Compound & System & Method & Remark & Result \\
\hline
isolated system of one neutral fluorine atom and one neutral hafnium atom & lowest-energy state found, classical scattering from the repulsive branch, F incident on Hf at rest, as a function of laboratory energy & scalar-relativistic r2SCAN & not checked against measurements & nuclear stopping cross section per target atom at a projectile energy of 111 eV 55.5 eV Å²; nuclear stopping cross section per target atom at a projectile energy of 332 eV 104 eV Å²; nuclear stopping cross section per target atom at a projectile energy of 1106 eV 184 eV Å²; nuclear stopping cross section per target atom at a projectile energy of 3319 eV 272 eV Å² \\
isolated system of one neutral boron atom and one neutral zinc atom & lowest-energy state found, classical scattering from the repulsive branch, B incident on Zn at rest, as a function of laboratory energy & scalar-relativistic r2SCAN & not checked against measurements & nuclear stopping cross section per target atom at a projectile energy of 117 eV 54.1 eV Å²; nuclear stopping cross section per target atom at a projectile energy of 350 eV 89.1 eV Å²; nuclear stopping cross section per target atom at a projectile energy of 1165 eV 134 eV Å²; nuclear stopping cross section per target atom at a projectile energy of 3496 eV 161 eV Å² \\